crystal & space group & case & theory & remark & E$_{surf}$ [J/m^2] & expt. \\
\hline
cubic RbBH4 & F-43m & (001) surface, 10.4 Å film & PBE+D3 & doubtful: it includes the strain energy of another functional's geometry & 0.2 & - \\
In2 Pt1 Sr1 & Cmcm & (001) surface, 16.0 Å thin film & PET-OMat-S (machine-learned potential) & - & 0.7 & - \\
hcp Co & - & (0001) surface, 17.8 Å thin film & PBE+D2 & doubtful: it includes the strain energy of another functional's geometry & 3.0 & Co (β (HCP), P63/mmc): mean surface energy = 2.1 J/m² \\
scheelite-type HfGeO$_4$ & - & (001) surface, 5.3 Å thin film & DFT-r2SCAN & - & 1.1 & - \\
Ni2GeSi & Pmn21 & (100) surface, 6.7 Å film & DFT-PBE & doubtful: it includes the strain energy of another functional's geometry & 1.8 & - \\
Pd1 Se1 & P6$_3$/mmc & (11$\bar{2}$0) surface, 5.7 Å thin film & DFT (LDA) & doubtful: it includes the strain energy of another functional's geometry & 0.9 & - \\
D022 VNi3 & I4/mmm & (100) surface, 7.1 Å film & PET-OMat-S (machine-learned potential) & - & 2.7 & - \\
Ag1 F4 H2 Na1 & C2/m & (010) surface, 8.8 Å thin film & SevenNet-0 (machine-learned potential) & - & 0.2 & - \\
Si4 Ti1 V1 & P2/c & (001) surface, 8.1 Å thin film & DFT-PBE & - & 2.3 & - \\
ordered CdS$_{0.5}$Se$_{0.5}$ & P4/mmm & (110) surface, 13.8 Å thin film & PBEsol+D3(BJ) & doubtful: it includes the strain energy of another functional's geometry & 0.7 & - \\
Hf1 Mo1 N2 & P$\bar{6}$m2 & (11$\bar{2}$0) surface, 4.4 Å thin film & DFT-PBEsol & - & 2.6 & - \\
Mo1 Ta2 W2 & Fmm2 & (010) surface, 4.6 Å thin film & DFT-PBEsol & - & 3.1 & - \\
Mo1 Ta1 & Cmmm & (010) surface, 14.0 Å thin film & MACE-MPA-0 (machine-learned potential) & - & 2.7 & - \\
As1 Ga1 & - & (110) surface, 8.1 Å thin film & DFT-PBEsol & doubtful: it includes the strain energy of another functional's geometry & 0.7 & surface energy = 0.87 J/m² ((110) face, fracture energy, fracture experiments) \\
Sn & Cmce & (001) surface, 9.7 Å thin film & MACE-MPA-0 (machine-learned potential) & - & 0.3 & Sn (I41/amd): mean surface energy = 0.69 J/m² \\
Nb1 Ru2 Ti1 & P4/mmm & (110) surface, 8.6 Å thin film & PET-OMat-S (machine-learned potential) & - & 2.3 & - \\
Co1 Ge1 Ni1 Si1 & Pmm2 & (110) surface, 4.4 Å thin film & DFT-PBE & doubtful: it includes the strain energy of another functional's geometry & 1.0 & - \\
baddeleyite-type HfO$_2$ & - & (010) surface, 7.8 Å thin film & SevenNet-0 (machine-learned potential) & - & 2.3 & - \\
B1 C2 N1 & P222$_1$ & (110) surface, 12.8 Å thin film & MACE-MPA-0 (machine-learned potential) & - & 2.2 & - \\
C2 Nb1 Zr1 & R$\bar{3}$m & (11$\bar{2}$0) surface, 9.7 Å thin film & DFT-PBE & - & 3.1 & - \\
Au1 Sb2 & Pa$\bar{3}$ & (001) surface, 10.2 Å thin film & MACE-MPA-0 (machine-learned potential) & - & 0.3 & - \\
tetragonal WSi$_2$ & - & (001) surface, 11.7 Å thin film & r²SCAN+SOC & doubtful: it includes the strain energy of another functional's geometry & 2.7 & - \\
TiMoN2 & P-6m2 & (11-20) surface, 8.6 Å film & DFT-PBE & - & 2.5 & - \\
β-LiAl & Fd-3m & (110) surface, 6.7 Å film & PET-MAD-S 1.6 (machine-learned potential) & - & 0.8 & - \\
alpha-Gd & - & (0001) surface, 8.5 Å thin film & PET-OMat-S (machine-learned potential) & - & 0.6 & - \\
hexagonal Na$_3$Bi & P6$_3$/mmc & (0001) surface, 9.6 Å thin film & DFT-PBEsol & - & 0.3 & - \\
Al1 Ni1 & R$\bar{3}$m & (10$\bar{1}$0) surface, 4.7 Å thin film & PET-OMat-S (machine-learned potential) & - & 1.4 & - \\
Fe2 Mn1 & P$\bar{3}$m1 & (0001) surface, 4.8 Å thin film & DFT-PBE & doubtful: it includes the strain energy of another functional's geometry & 2.8 & - \\
Mg3Zn2O5 & C2/m & (100) surface, 17.5 Å film & DFT-PBE & - & 2.4 & - \\
N1 Ta1 & P$\bar{6}$m2 & (11$\bar{2}$0) surface, 5.8 Å thin film & LDA (VWN) & doubtful: it includes the strain energy of another functional's geometry & 3.6 & - \\
Ge2 Hf1 Pt1 & Pmn2$_1$ & (100) surface, 7.7 Å thin film & DFT-PBEsol & doubtful: it includes the strain energy of another functional's geometry & 1.6 & - \\
Al1 Ga1 N1 P1 & P3m1 & (11$\bar{2}$0) surface, 7.0 Å thin film & DFT-PBEsol & - & 0.5 & - \\